formula  space group  system  method  PD bandwidth [GHz]  QE at 355 nm [%]  bandwidth-efficiency product [GHz]  saturation current density J_sat [A/cm²]
BaCd₂SSe₄Zn₂  P4̄m2, tetragonal  wavelength: 355, thickness: 2000, diameter: 80, bias: 5, gap: HSE06, bands: semilocal  a photodiode's simulation (drift-diffusion, with HSE06's gap and AMSET on r2SCAN's bands)  4.59  100  4.59  332.6